With vdW-DF, we obtain for the GaAlN2(11-20) surface (space group P3m1) (thickness t = 4.7 Å) an E_vac − E_CBM of 3.80 eV.